First-principles data

formula, symmetry, system, theory, result
Au7 Hf2 Y1, P4/mmm, (110) slab, the study of adsorption in HSE06 (starting from r2SCAN's structures), adsorption energy E_ads of O at the HSE06 level -0.68 eV
La2 Pb5 Sn3, Cmmm, (010) slab, the study of adsorption in HSE06 (starting from r2SCAN's structures), adsorption energy E_ads of O at the HSE06 level 1.10 eV
Ag6 Al2 Ta1, I4/mmm, (001) slab, the study of adsorption in HSE06 (starting from r2SCAN's structures), adsorption energy E_ads of O at the HSE06 level 1.46 eV
stannite Cu2CdSnS4, I-42m, (102) surface, the study of adsorption in HSE06 (starting from r2SCAN+rVV10's structures), adsorption energy E_ads of O at the HSE06 level 2.65 eV; adsorption energy E_ads of S at the HSE06 level 0.63 eV; HSE06 adsorption energy difference ΔE_O* − ΔE_S* 2.02 eV